Computed values

With DFT (r2SCAN), we obtain for NaDyTi2O6 in Pmn2_1 a static relative permittivity of 82.9.

Calculations on TaOI3 in C2/m with r2SCAN+rVV10 yield an E_f of -1.26 eV atom⁻¹.

With DFT (r2SCAN), we obtain for ThCoBeGa2 in I4mm a calculated band-gap energy of 0.00 eV.

With hybrid DFT (HSE06), we obtain for Na2C2O4 in Fddd a calculated minimum vertical gap between the valence and conduction bands of 5.36 eV.